Simulation summary

| Formula | Space group | System | Theory | Remark | Result |
|---|---|---|---|---|---|
| triclinic Cd5ZnSe5Te | #1 | Cl_Se center (site 2 of 5), 1 in 10 | LAK | doubtful: it includes the strain energy of another functional's geometry | substitution energy 0.5 eV |
| orthorhombic SrPd2Sb(001) surface | #62 | 9.5 Å film | r2SCAN+SOC | doubtful: it includes the strain energy of another functional's geometry | surface energy 1.0 J/m2 |
| tetragonal ordered Mg0.5Zn0.5O | #141 | - | rigid-ion Morse (force field) | - | volume 9 Å³/atom |
| monoclinic ordered Zr0.6Ti0.4S2 | #12 | freestanding sheet, 1 layer | HISS | doubtful | electron effective mass 0.63 m_e |
| cubic ordered Mg0.5Zn0.5Co2S4 | #216 | v_S^0 center (next to 3 Co and 1 Mg), 28-atom cell, from the pure elements | DFT-HSE06 | doubtful: it includes the strain energy of another functional's geometry | formation energy 2.8 eV |
| 1:2 ordered perovskite barium calcium tantalate | - | S_O center (next to 1 Ta), 3.7% S | DFT-HSE06 | - | calculated widest gap near the Fermi level 4.274 eV; calculated gap between filled and empty levels 4.274 eV |
| monoclinic Sc5Cu2 | #15 | He_i^0 center, 28-atom cell | DFT-r2SCAN | - | density of states within about 0.4 eV of the Fermi level 0.847 states/eV per atom |
| rhombohedral BaPdAg2Ga4 | #166 | - | MACE-MPA-0 (machine-learned potential) | - | shear modulus (Hill average) 15.95 GPa; Young's modulus (Hill average) 43.30 GPa; elastic constant C11 87.61 GPa; elastic constant C12 51.55 GPa; elastic constant C13 32.75 GPa; elastic constant C33 61.32 GPa |